First-principles data

According to DD-r2SCAN, Cu at the Y position in cubic Y2O3 [Ia-3] (Y site with O coordination number 6 and average bond distance 2.28 Å, supercell moment 2 μB for charge 0, 1 μB for charge -1, metastable atomic arrangement for charge 0) (remark: such values missed their lab check) has a relaxation energy (charge 0, from the geometry of charge -1) of 1.22 eV, a Huang Rhys factor (charge 0, from the geometry of charge -1) of 33, an effective phonon energy (charge 0, along the 0/-1 configuration coordinate) of 32 meV, a relaxation energy (charge -1, from the geometry of charge 0) of 1.33 eV, a Huang Rhys factor (charge -1, from the geometry of charge 0) of 34 and an effective phonon energy (charge -1, along the 0/-1 configuration coordinate) of 35 meV.
According to DD-PBE0 on HSE06 geometries, Be at the Si position paired with Be at the Si position in 4H-SiC (4H polytype, charge -1, spin 1/2, on the hexagonal site of Si and the hexagonal site of Si, about C1 symmetry, nucleus: Si with 4 C at 1.86 to 1.90 Å, 1.86 Å from the atom with the most spin) (remark: the isotropic part lacks core polarization) has an isotropic ²⁹Si hyperfine coupling a of 21.9 MHz and an axial ²⁹Si hyperfine coupling b (A∥ = a + 2b) of 0.70 MHz.
At the r²SCAN level, a Ga atom (with a share of the trapped electrons; neighbours O at 1.82, 1.86 and 2.05 Å; nearest metal In at 2.57 Å; 2.34 Å from the defect) at interstitial H (charge -1; as a hydroxyl; nearest metals Ga at 2.3 Å, Zn at 2.4 Å, Zn at 2.7 Å, In at 2.8 Å and Ga at 2.8 Å) in amorphous indium gallium zinc oxide with an atomic ratio of In:Ga:Zn = 1:3:2 (remark: not checked against measurements; a learned potential made the glass; metals trap two of the electrons, and in HSE06 such forms are almost never as stable as charge +1; includes a lasting rearrangement of the glass; without the cell's charged background, about 0.2 eV higher per unit of positive charge; with the core hole its sign may differ) shows an initial-state Ga 1s binding-energy shift (relative to its element's mean in the defect-free film) of 0.27 eV and an initial-state Ga 1s binding-energy shift (relative to the same atom without the defect) of 0.55 eV.
According to LC-ωPBE-D3(BJ)/SMD//B3LYP-D4 with no outer waters and a literature proton hydration energy, the aqueous-phase deprotonation reaction [Ni(NH2OH)(H2O)5]²⁺ → [Ni(NH2OH)(OH)(H2O)4]⁺ + H⁺ (ligand, in any protonation state: hydroxylamine) (remark: the same calculation in ωB97M-V/SMD missed its lab check; the method's mean absolute error on like measurements is 4.1 log units) has a pKa at 25 °C of 7.5.
At the r2SCAN+rVV10 level, the removal of one surface atom as WF6(g) on initially clean W(100) after adsorption of 20.0 F atoms per nm² (0.80 nm^2 surface supercell) (remark: not checked against measurements; a rebuilt layer, which a real surface needn't reach; an upper bound; r2SCAN+rVV10's magnetism here may be an artefact) shows a removal energy (at the easiest site found, with any ligands taken from the surface) of 0.66 eV.
According to r2SCAN+rVV10, a C atom (in CF; bonded to F, and to O of the surface) of reacted CF2 (split into CHFO (with OH from the slab, with no bond to the surface) and F (on Mg)) on MgO(111) after surface hydroxylation, with 13.1 OH/nm² in bridging positions (θ = 1.09 nm⁻²) (remark: other products may be lower) has a bond length C-F of 1.34 Å, a bond length C-O (to the surface) of 1.27 Å and a height above the adsorbate-free surface's top heavy atom of 2.7 Å.
According to r²SCAN, an O atom (bonded to 3 In; 2.89 Å from the defect) at an O vacancy (charge +2; the missing O was bonded to 2 In and 1 Zn; nearest metals Zn at 1.9 Å, In at 2.2 Å, In at 2.3 Å, In at 3.2 Å and In at 3.5 Å) in amorphous indium gallium zinc oxide with an atomic ratio of In:Ga:Zn = 10:1:1 (remark: such values missed their lab check; a learned potential made the glass) has a quadrupole coupling C_Q of ¹⁷O of 2.69 MHz and a field-gradient asymmetry η of 0.60.
According to RPBE-D3//r2SCAN+rVV10, Mo(CO)6 adsorbed on amorphous HfO2 with 6.7 F per nm² (coverage 0.84 per nm², intact) (remark: not checked against measurements; one small patch, and a learned potential made the glass; the surface is metastable, as it has a lower form) has an adsorption energy (negative if bound) of -0.64 eV.
According to harmonic transition-state theory on optB88-vdW//rev-vdW-DF2, boron-assisted abstraction RhCl(CO)2* + B* → Rh(CO)2* + BCl* on Rh(211) precovered with 10.3 B per nm² (cell cross-section 1.07 nm^2) (remark: the same calculation in rev-vdW-DF2 missed its lab check on clean surfaces' barriers; it may split as it lands; the surface itself rearranges; may be too fast, as any rise to the separated fragments isn't counted) has a log10 of the forward rate constant in s⁻¹ (200 °C, per site at unit coverages) of 3.9, a log10 of the forward rate constant in s⁻¹ (300 °C, per site at unit coverages) of 5.5 and a log10 of the forward rate constant in s⁻¹ (400 °C, per site at unit coverages) of 6.7.
At the r²SCAN level, an O atom (bonded to 1 In, 1 Ga and 1 Zn; 3.78 Å from the defect) at an O vacancy holding one H (charge +1; as H on metal; the missing O was bonded to 3 In and 1 Zn; nearest metals In at 2.2 Å, In at 2.5 Å, Zn at 2.5 Å, In at 2.5 Å and In at 3.0 Å) in amorphous indium gallium zinc oxide with an atomic ratio of In:Ga:Zn = 1:3:6 (remark: not checked against measurements; a learned potential made the glass; without the cell's charged background, about 0.2 eV higher per unit of positive charge; with the core hole its sign may differ) shows an initial-state O 1s binding-energy shift (relative to its element's mean in the defect-free film) of 0.18 eV and an initial-state O 1s binding-energy shift (relative to the same atom without the defect) of -0.07 eV.
According to r2SCAN on HSE06 geometries, Ga at the Al position paired with N at the O position in sapphire (Al2O3) (charge +2, spin 1/2, about C1 symmetry, nucleus: Al with 5 O at 1.84 to 1.96 Å and 1 N at 2.10 Å, 2.1 Å from the atom with the most spin) has a quadrupole coupling eQVzz/h of ²⁷Al of 4.32 MHz and a net spin on the atom (in its Voronoi cell) of 0.002 electrons.
According to rev-vdW-DF2, CH3 adsorbed on silicon-terminated RhSi(011) with the MnP structure (lattice axes b < a < c) and a precoverage of 8.8 Cl per nm² (cell cross-section 1.58 nm^2) (remark: this method missed its lab check on clean surfaces) has an adsorption energy (negative if bound) of -2.05 eV and a change in adsorption energy from the clean surface (positive if weaker) of 0.59 eV.